DFT results

C40 TaSi2, (0001)-plane biaxial strain: +1.5% by DFT-r2SCAN => strain normal to the (0001) plane -0.488 %
CrV2TiC4 in No. 160, (0001)-plane biaxial strain: -0.75% by DFT-r2SCAN => strain normal to the (0001) plane 0.446 %
Sr3Mg2Ag2Bi4 in P-3m1, +2.4% biaxial strain in the (0001) plane by DFT-r2SCAN => strain normal to the (0001) plane -1.603 %
ordered Cd0.5Hg0.5S0.5Se0.5 in No. 156, (0001)-plane biaxial strain: -1.6% by DFT-r2SCAN => strain normal to the (0001) plane 1.485 %